Calculated properties

* beta-In2S3: DFT-r2SCAN position of the strongest Raman peak 306 cm-1, percent area of the most intense Raman band 19, Raman scattering efficiency S of the strongest mode 470 ×10⁻⁹ per cm per sr, spectrally integrated Raman efficiency (all bands) 2500 ×10⁻⁹ per cm per sr, Tr(ε_∞)/3 6.34 [lab value: electronic permittivity = 6.5]
* Sr5CaAl2O8F2 [Fmm2]: DFT-r2SCAN position of the strongest Raman peak 679 cm-1, percent area of the most intense Raman band 14, Raman scattering efficiency S of the strongest mode 7.3 ×10⁻⁹ per cm per sr, spectrally integrated Raman efficiency (all bands) 52 ×10⁻⁹ per cm per sr, Tr(ε_∞)/3 3.20
* ZnBeTe2 [Pmn21]: r²SCAN+rVV10 and r²SCAN position of the strongest Raman peak 127 cm-1, percent area of the most intense Raman band 37, Raman scattering efficiency S of the strongest mode 500 ×10⁻⁹ per cm per sr, spectrally integrated Raman efficiency (all bands) 1400 ×10⁻⁹ per cm per sr, Tr(ε_∞)/3 7.38
* half-Heusler LuNiSb [F-43m]: DFT-r2SCAN position of the strongest Raman peak 189 cm-1, percent area of the most intense Raman band 88, Raman scattering efficiency S of the strongest mode 11000 ×10⁻⁹ per cm per sr, spectrally integrated Raman efficiency (all bands) 12000 ×10⁻⁹ per cm per sr, Tr(ε_∞)/3 16.76
* Heusler Pd2ZrAl: DFT-r2SCAN position of the strongest Raman peak 54 cm-1
* CdBeS2 [Pna21]: DFT-r2SCAN position of the strongest Raman peak 297 cm-1, percent area of the most intense Raman band 40, Raman scattering efficiency S of the strongest mode 300 ×10⁻⁹ per cm per sr, spectrally integrated Raman efficiency (all bands) 740 ×10⁻⁹ per cm per sr, Tr(ε_∞)/3 5.31
* SrGaSbO [P63mc]: DFT-r2SCAN position of the strongest Raman peak 196 cm-1, percent area of the most intense Raman band 47, Raman scattering efficiency S of the strongest mode 1300 ×10⁻⁹ per cm per sr, spectrally integrated Raman efficiency (all bands) 2700 ×10⁻⁹ per cm per sr, Tr(ε_∞)/3 8.09
* HfS3 [Cmcm]: r²SCAN+rVV10 and r²SCAN position of the strongest Raman peak 529 cm-1, percent area of the most intense Raman band 61, Raman scattering efficiency S of the strongest mode 5700 ×10⁻⁹ per cm per sr, spectrally integrated Raman efficiency (all bands) 9200 ×10⁻⁹ per cm per sr, Tr(ε_∞)/3 6.60